Task: estimate the GGA-PBE result for V(Ba)⁰ in Li2BaSi [Pmmn] (calculated in a cell of 32 atoms).
Answer: density of states N(E) averaged over approximately E_F ± 0.4 eV 0.316 states/eV per atom

Task: estimate the CHGNet 0.3.0 (machine-learned potential) result for MnVO3 [R3c].
Answer: V/N 10.8 Å^3/atom

Task: estimate the r²SCAN result for V(C)⁰ (next to 3 Ge and 1 Si) in Ge3Si3C2 [P3m1] (32-atom cell, μ_i = μ_i(pure element)).
Answer: energy of formation 0.11 eV

Task: estimate the GGA-PBEsol result for Na2CdSnTe4 [I-42m] (remark: doubtful: the gap is so narrow that the bands may be inverted).
Answer: electron band mass 0.21 mₑ

Q: What does GGA-PBE give for the (110) facet of B1 indium(III) nitride (11.5 Å thick film)?
A: The surface energy per unit area is 1.39 J m-2.

Q: What does GGA-PBEsol give for B(i)⁰ in zirconium silicon sulfide [P4/nmm] (24-atom cell, μ_i = μ_i(pure element)) (remark: doubtful: it includes the strain energy of another functional's geometry)?
A: The energy of formation is 3.29 eV.

Task: estimate the PET-OMat-S (machine-learned potential) result for the (110) facet of CsCl-type LiAg [Pm-3m] (11.2 Å thick film).
Answer: surface energy per unit area 0.60 J m-2

Q: What does r²SCAN give for MnFe3 [R-3m]?
A: The calculated bandgap energy is 0.00 eV.

Task: estimate the WC result for a (001) thin film of FeCo2 (film thickness ca. 8 Å, {0001} surface in the underlying hexagonal setting).
Answer: calculated bandgap energy 0.00 eV

Q: What does LDA (VWN) give for the (001) facet of δ-titanium mononitride (6.4 Å thick film) (remark: doubtful: it includes the strain energy of another functional's geometry)?
A: The surface energy per unit area is 1.77 J m-2.

Q: What does GGA-PBEsol give for the (110) surface of B2 HfCo [Pm-3m] (6.6 Å film) (remark: not the ground state; doubtful)?
A: The density of states N(E) averaged over approximately E_F ± 0.2 eV is 0.717 states/eV per atom, the spin polarisation in the vicinity of the Fermi level is -2.30 % and the maximum local spin moment is 0.174 μ_B.

Q: What does r²SCAN give for Ga4AlSb2As3 [Cm]?
A: The mean interatomic distance between antimony and its 4 nearest neighbouring atoms is 2.625 angstrom and the mean interatomic distance between arsenic and its 4 nearest neighbouring atoms is 2.481 angstrom.

Task: estimate the GGA-PBE result for the (11-20) facet of FeCoNi [P3m1] (4.0 Å thick film).
Answer: electron work function 4.74 eV

Task: estimate the LDA result for Sb substituting for Se (next to 3 Mo) in NbMoS2Se2 [P3m1] (1 in 8) (remark: doubtful: it includes the strain energy of another functional's geometry).
Answer: substitution energy E_sub 1.70 eV

Q: What does GGA-PBEsol give for the (110) facet of AgCuAl2 [P4mm] (9.9 Å thick film)?
A: The average nearest-neighbor distance ⟨d_NN⟩ is 2.629 angstrom, the vertical distance between the film's topmost and bottommost nuclei is 8.191 angstrom and the smallest interatomic separation is 2.441 angstrom.

Task: estimate the BLYP result for Hg(Al) in B3 aluminum arsenide (substitution level 1/27) (remark: doubtful).
Answer: total magnetization of the cell 0.000 μ_B and maximum local spin moment 0.000 μ_B

Task: estimate the PBE+D4 result for a neutral H interstitial in Si2CO6 [C2] (36-atom cell).
Answer: total magnetization of the cell 1 μ_B and maximum local spin moment 0.415 μ_B

Q: What does r²SCAN give for Sn(P) in lithium zinc thiophosphate [I-4] (substitution level 1/5)?
A: The cell length a is 5.729 angstrom, the c-axis length is 9.282 angstrom, the average distance from the impurity site to the 4 nearest atoms is 2.383 angstrom and the relative change in mean atomic volume is 2.359 %.

Task: estimate the PBE+D3(BJ) result for WMoS2Te2 [Cm].
Answer: heat of formation -0.53 eV per atom

Q: What does MACE-MPA-0 (machine-learned potential) give for Co4Ag5Sn3 [P3m1]?
A: The V/N is 16.5 Å^3/atom.

Q: What does optB88-vdW give for As(Ga)⁰ in InGaNAs [R3m] (28-atom cell, μ_i = μ_i(pure element)) (remark: doubtful: it includes the strain energy of another functional's geometry)?
A: The energy of formation is 2.35 eV.

Task: estimate the HSE06@PBE result for the (101) facet of NaGaTe2 [I4/mcm] (13.0 Å thick film).
Answer: E_vac − E_CBM 3.93 eV

Task: estimate the GGA-PBEsol result for V(Al)⁰ in beta-lithium aluminide [Fd-3m] (calculated in a cell of 32 atoms).
Answer: average outward displacement of the defect's nearest neighbors -0.206 angstrom and greatest distance moved by any host atom 0.404 angstrom

Q: What does LDA give for the (10-10) surface of δ-AuSn [P63/mmc] (18.8 Å film)?
A: The electron work function is 4.41 eV.

Q: What does r²SCAN give for the (110) facet of Sr2SnBiP2 [P4mm] (9.4 Å thick film)?
A: The density of states N(E) averaged over approximately E_F ± 0.2 eV is 0.343 states/eV per atom.

Task: estimate the r²SCAN result for the (010) surface of Sc2AlIn3N6 [C2/m] (9.5 Å film) (remark: doubtful: it includes the strain energy of another functional's geometry).
Answer: surface energy per unit area 2.00 J m-2

Task: estimate the GGA-PBEsol result for the (100) facet of rutile germania (6.6 Å thick film).
Answer: average nearest-neighbor distance ⟨d_NN⟩ 1.857 angstrom, vertical distance between the film's topmost and bottommost nuclei 6.384 angstrom and smallest interatomic separation 1.833 angstrom

Q: What does PBE+D3 give for the (110) facet of H4NBr [P-43m] (14.0 Å thick film)?
A: The calculated smallest valence-to-conduction band gap at the same k-point is 4.004 eV.

Q: What does GGA-PBE give for the (110) surface of RuO2 [Pa-3] (3.4 Å film)?
A: The density of states N(E) averaged over approximately E_F ± 0.2 eV is 0.819 states/eV per atom.

Task: estimate the GGA-PBE result for the (001) facet of FeSi-type chromium monosilicide (9.1 Å thick film) (remark: doubtful: it includes the strain energy of another functional's geometry).
Answer: surface energy per unit area 2.21 J m-2

Task: estimate the PET-OMAD-S (machine-learned potential) result for the (11-20) surface of ScAl2P3 [P-6m2] (7.2 Å film).
Answer: surface energy per unit area 1.03 J m-2

Q: What does GGA-PBEsol give for a (001) thin film of nickel monosilicide (≈8-Å-thick layer)?
A: The electron work function is 4.47 eV.